Calculations on a phosphorus-on-indium antisite defect (PIn) in zinc-blende indium monophosphide (spin magnetic moments of 1 and 0 μB in charge states +1 and 0, respectively, metastable in charge state 0) with DFT (r2SCAN) (remark: such barriers missed their lab check, and real ones can be far lower) yield a classical barrier for electron capture at charge state +1 (configuration-coordinate diagram) of 0.00 eV, a nonradiative electron capture barrier in the Marcus approximation, charge state +1 before capture of 0.00 eV, a classical hole-capture energy barrier from the crossing of the configuration-coordinate curves, initial charge 0 of 0.81 eV and a Marcus hole-capture barrier, q = 0 of 0.65 eV.
With hybrid DFT (HSE06), we obtain for antimony substituting for hafnium (SbHf) in hafnium zirconate (HfZrO4) [Pc, monoclinic] (net spin moment: 1 μB for charge 0, 0 μB for charge -1) (remark: one charge is never the lowest (negative U); the host also self-traps holes; such barriers missed their lab check, and real ones can be far lower) a classical hole-capture energy barrier from the crossing of the configuration-coordinate curves, initial charge -1 of 0.89 eV and a Marcus hole-capture barrier, q = -1 of 0.65 eV.
With HISS, we obtain for Sn on Hf's site next to interstitial H in monoclinic HfO2 [P21/c] (net spin 0 μB at charge -1 and 1 μB at charge -2, in a metastable form at charge -2) (remark: one charge is never the lowest (negative U); the pair isn't bound at some charges; such barriers missed their lab check, and real ones can be far lower) a classical barrier for electron capture at charge state -1 (configuration-coordinate diagram) of 0.11 eV.
Calculations on a vacancy of Ti in anatase TiO2 [I41/amd] (net spin 1 μB at charge -1 and 0 μB at charge -2, in a metastable form at charge -1) with DFT (r2SCAN) (remark: one charge is never the lowest (negative U); the host also self-traps holes; from an extrapolated curve; such barriers missed their lab check, and real ones can be far lower) yield a classical hole-capture energy barrier from the crossing of the configuration-coordinate curves, initial charge -2 of 0.02 eV and a Marcus hole-capture barrier, q = -2 of 0.03 eV.
Calculations on Ag on Ti's site in tetragonal SrTiO3 [I4/mcm] (net spin 1 μB at charge -2 and 0 μB at charge -3) with hybrid DFT (HSE06) (remark: depends on the cell's size; may include a distortion of the host itself; from an extrapolated curve; such barriers missed their lab check, and real ones can be far lower) yield a classical hole-capture energy barrier from the crossing of the configuration-coordinate curves, initial charge -3 of 0.31 eV.
With DD-r2SCAN, we obtain for Ni on Mg's site in MgO [Fm-3m] (net spin 1 μB at charge +1 and 2 μB at charge 0) (remark: the carrier changes its orbital on the way; from an extrapolated curve; such barriers missed their lab check, and real ones can be far lower) a classical hole-capture energy barrier from the crossing of the configuration-coordinate curves, initial charge 0 of 0.00 eV.
Calculations on scandium substituting for silicon (ScSi) in sinoite (disilicon dinitride oxide) (net spin moment: 1 μB for charge 0, 0 μB for charge -1) with hybrid DFT (HSE06) (remark: from an extrapolated curve; such barriers missed their lab check, and real ones can be far lower) yield a classical hole-capture energy barrier from the crossing of the configuration-coordinate curves, initial charge -1 of 0.00 eV and a Marcus hole-capture barrier, q = -1 of 0.00 eV.
Calculations on a nitrogen–oxygen defect pair (N_{Ge}–O_{i}) in diamond-cubic germanium [Fd-3m, cubic] (net spin moment: 1 μB for charge 0, 0 μB for charge -1) with DFT (r2SCAN) (remark: such barriers missed their lab check, and real ones can be far lower) yield a classical barrier for electron capture at charge state 0 (configuration-coordinate diagram) of 0.00 eV.